* Sc4S3 (Cmmm, no. 65): PET-OMat-S (machine-learned potential) E_f -1.6 eV atom⁻¹
* TaNbSe (P4mm): r2SCAN+D3(BJ) E_f -0.6 eV atom⁻¹